1. BaRh2Sb (R-3m), Si substituting for Sb, 1 in 8: HSE06 DOS within ~0.4 eV of EF 0.276 states/eV per atom
2. CaMnCl6 (C2), sheet, 2 layers: HISS largest local spin magnetic moment μ_spin 3.367 μB
3. Cd3ZnSTe3 (R3m): LDA (remark: doubtful: the gap is so narrow that the bands may be inverted) hole effective mass mh* harmonically averaged over directions 0.094 mₑ
4. In7P2As4Sb (Cm), Pb substituting for In (site 7 of 7), 1 in 21: LDA theoretical energy gap between occupied and unoccupied states 0.000 eV
5. Mg3O4Zn (Cm): LDA theoretical E_gap 2.37 eV
6. TlSe-type GaInTe2 (I4/mcm), (100) facet, 8.3 Å thin film: LDA electron affinity χ 4.95 eV
7. Mg3MoO6 (R-3), neutral H_{i}, 40-site supercell: r2SCAN+rVV10 net spin magnetization integrated over the cell 1 μB
8. Pt2CuIn4 (R-3m), (11-20) surface, 8.6 Å film: r2SCAN DOS within ~0.2 eV of EF 0.417 states/eV per atom
9. Ga2InP3 (C2), (100) facet, 5.9 Å thin film: WC valence band maximum below the vacuum level 5.25 eV
10. C2CeCo (Cc), (010) facet, 7.8 Å thin film: PBEsol DOS within ~0.2 eV of EF 1.331 states/eV per atom
11. AuPd2Sc5 (I4/mcm), Zr_{Sc} (12-fold site), 1 out of 20: HSE06 energy of substitution 0.53 eV
12. Co2Fe6Mn6Ni (Cm): MACE-MPA-0 (machine-learned potential) K0 131 GPa
13. Al4N3P (Pm-3m): LAK hole effective mass mh* harmonically averaged over directions 0.446 mₑ
14. BeCd4S3Se2 (C2): r2SCAN average electron effective mass 0.16 mₑ
15. AlPd4 (P2_13): EAM (force field) average volume per atom 15.4 Å^3/atom
16. AuInSb (P3m1), neutral In vacancy, 27-atom cell: optB86b-vdW DOS within ~0.4 eV of EF 0.514 states/eV per atom